HSE06 hybrid DFT run on an O vacancy with added Cl near the interface of monoclinic HfO2(001) on amorphous SiO2, 0.2 Å into the monoclinic HfO2 from interface 1 (remark: one site in one model; a metastable level; the defect moves or rebonds away from this site; includes a wider rearrangement of the stack; its depth differs with its charge; this method missed its lab check) finished: ε(+1/0) − E_VBM (monoclinic HfO2) = 4.81 eV, ε(0/-1) − E_VBM (monoclinic HfO2) = 3.96 eV